With r2SCAN meta-GGA, we obtain for a (110)-cut slab of Sr3MgIn2 (thickness ≈ 9 Å, Cd substituted for the outermost In) (remark: doubtful) an electronic DOS in a window of about ±0.2 eV centered on the Fermi energy of 0.834 states/eV per atom.
Calculations on the (100) surface of Pd5Au2Te [I4/mmm] (8.1 Å film) with r2SCAN meta-GGA yield an electronic DOS in a window of about ±0.2 eV centered on the Fermi energy of 0.509 states/eV per atom.
With HSE06 hybrid DFT, we obtain for FeIrB(100) surface [Fdd2] (slab thickness = 8.4 Å) an electronic DOS in a window of about ±0.2 eV centered on the Fermi energy of 0.234 states/eV per atom, a degree of spin polarisation around E_F of 3.64 % and a maximum spin magnetic moment on a single atom of 3.265 μB.
Calculations on a (11-20)-cut slab of BaCu2Al (roughly 13 angstroms thick, using the ordered phase's crystallographic axes, outermost barium atoms replaced by strontium) with WC (remark: doubtful) yield an electronic DOS in a window of about ±0.2 eV centered on the Fermi energy of 0.744 states/eV per atom.
With N12, we obtain for a (101)-cut slab of TaAs2 (thickness ≈ 10 Å, P substituted for the outermost As) an electronic DOS in a window of about ±0.2 eV centered on the Fermi energy of 0.456 states/eV per atom.
With HSE06 hybrid DFT, we obtain for PdIn2 [Fm-3m] an electronic DOS in a window of about ±0.2 eV centered on the Fermi energy of 0.323 states/eV per atom and a Fermi-surface average of v_F of 13.74 10⁵ m/s.
With vdW-DF-C09, we obtain for Nb3IrPt2(110) surface [P4/mmm] (slab thickness = 7.9 Å) an electronic DOS in a window of about ±0.2 eV centered on the Fermi energy of 1.065 states/eV per atom.
Calculations on the (001) surface of NbNiGe [I4/mmm] (6.4 Å film) with r2SCAN meta-GGA yield an electronic DOS in a window of about ±0.2 eV centered on the Fermi energy of 0.532 states/eV per atom.
With rev-vdW-DF2, we obtain for ordered ZrZnGa0.5Al0.5(11-20) surface [P-6m2] (slab thickness = 8.5 Å) an electronic DOS in a window of about ±0.2 eV centered on the Fermi energy of 0.626 states/eV per atom.
Calculations on ordered SrMg0.5Zn0.5 [P4/mmm] with HSE06 hybrid DFT yield an electronic DOS in a window of about ±0.2 eV centered on the Fermi energy of 0.672 states/eV per atom and a Fermi-surface average of v_F of 5.062 10⁵ m/s.
Calculations on Mn2VS4(001) surface [C2/m] (slab thickness = 10.4 Å) with HSE06 hybrid DFT yield an electronic DOS in a window of about ±0.2 eV centered on the Fermi energy of 0.207 states/eV per atom, a degree of spin polarisation around E_F of 99.82 % and a maximum spin magnetic moment on a single atom of 3.866 μB.
Calculations on BaGa5 [P6/mmm] with r2SCAN+SOC yield an electronic DOS in a window of about ±0.2 eV centered on the Fermi energy of 0.447 states/eV per atom.
With HSE06 hybrid DFT, we obtain for Fe5Pt2Pd2Ni(110) surface [P4mm] (slab thickness = 5.6 Å) an electronic DOS in a window of about ±0.2 eV centered on the Fermi energy of 0.321 states/eV per atom and a maximum spin magnetic moment on a single atom of 3.560 μB.
Calculations on CoPt2Cu [P4/mmm] with DFT (PBEsol) yield an electronic DOS in a window of about ±0.2 eV centered on the Fermi energy of 0.733 states/eV per atom, a Fermi-surface average of v_F of 4.313 10⁵ m/s, a degree of spin polarisation around E_F of -41.83 %, a VRH shear modulus G of 103.4 GPa, an E_Hill of 271.2 GPa and a second-order elastic constant C11 of 426.3 GPa.
Calculations on TiCoAl(001) surface [Cmcm] (slab thickness = 10.0 Å) with r2SCAN meta-GGA yield an electronic DOS in a window of about ±0.2 eV centered on the Fermi energy of 0.790 states/eV per atom.
With HSE06 hybrid DFT, we obtain for SrAuP(100) surface [I-4m2] (slab thickness = 8.6 Å) an electronic DOS in a window of about ±0.2 eV centered on the Fermi energy of 0.247 states/eV per atom.
Calculations on Ru3Pt5(110) surface [P4/mmm] (slab thickness = 7.7 Å) with DFT (PBEsol) (remark: doubtful) yield an electronic DOS in a window of about ±0.2 eV centered on the Fermi energy of 1.389 states/eV per atom.
With r2SCAN+SOC, we obtain for Zr3N2(11-20) surface [R3m] (slab thickness = 4.8 Å) an electronic DOS in a window of about ±0.2 eV centered on the Fermi energy of 0.778 states/eV per atom.
With r2SCAN meta-GGA, we obtain for Au2Sn(101) surface [I4/mmm] (slab thickness = 6.8 Å) an electronic DOS in a window of about ±0.2 eV centered on the Fermi energy of 0.335 states/eV per atom.
With r2SCAN meta-GGA, we obtain for a (100) film of CaScTaIr2 (about 9 Å thick) an electronic DOS in a window of about ±0.2 eV centered on the Fermi energy of 0.827 states/eV per atom.
With DFT-LDA, we obtain for Ta5Ru(100) surface [C2/m] (slab thickness = 19.4 Å) an electronic DOS in a window of about ±0.2 eV centered on the Fermi energy of 0.848 states/eV per atom.
With DFT-LDA, we obtain for a (100)-cut slab of CoZnSn (roughly 10 angstroms thick, using the ordered phase's crystallographic axes, outermost cobalt atoms replaced by iron) an electronic DOS in a window of about ±0.2 eV centered on the Fermi energy of 0.843 states/eV per atom, a degree of spin polarisation around E_F of -27.15 % and a maximum spin magnetic moment on a single atom of 2.032 μB.
Calculations on the (11-20) surface of AuCu2Sn3 [R-3] (10.9 Å film) with r2SCAN+SOC yield an electronic DOS in a window of about ±0.2 eV centered on the Fermi energy of 0.383 states/eV per atom.
With r2SCAN meta-GGA, we obtain for Mg4PtPdGe2(11-20) surface [P-6m2] (slab thickness = 10.9 Å) (remark: doubtful) an electronic DOS in a window of about ±0.2 eV centered on the Fermi energy of 0.193 states/eV per atom.